gas-phase dissociative ionization e⁻ + NiMe → Ni⁺ + CH3 + 2 e⁻ by B2GP-PLYP-D3(BJ)//ωB97X-D3(BJ) (remark: not checked against measurements; the double hybrid and the other functionals disagree; spin-contaminated) -> 0 K thermochemical threshold energy 9.28 eV
gas-phase dissociative ionization e⁻ + AlF3(thf) → AlF2(thf)⁺ + F + 2 e⁻, thf: tetrahydrofuran by PBE0-D3(BJ)//ωB97X-D3(BJ) (remark: not checked against measurements) -> 0 K thermochemical threshold energy 12.74 eV
gas-phase electron-impact dissociative ionization SiHCl3 + e⁻ → Cl⁺ + SiHCl2 + 2e⁻ by ωB97M-V//ωB97X-D3(BJ) (remark: not checked against measurements) -> 0 K thermochemical threshold energy 17.77 eV
the gas-phase dissociative ionization e⁻ + TiCpBr → TiCp⁺ + Br + 2 e⁻ by B2GP-PLYP-D3(BJ)//ωB97X-D3(BJ) (remark: not checked against measurements) -> 0 K thermochemical threshold energy 10.42 eV